Simulation summary

crystal; case; theory; remark; base-10 logarithm of the uptake rate on Mo(110) relative to ZrO2 at 250 °C
pristine Mo(110) against hydroxylated m-ZrO2(-111) carrying 4.5 μ-OH per nm²; "initial uptake of MoO2Cl2 after the inhibitor bis(dimethylamino)dimethylsilane (100 Pa; a layer with a one-molecule gap in each cell wherever it stays), gas-phase precursor at a pressure of 10 Pa"; transition-state theory on r2SCAN+rVV10 (no better than guessing on published processes); "this method missed its lab check on sticking probabilities; first steps on ideal surfaces, not a film's selectivity; this approach missed its lab check on selectivity; uptake on Mo(110) is rough"; 0.0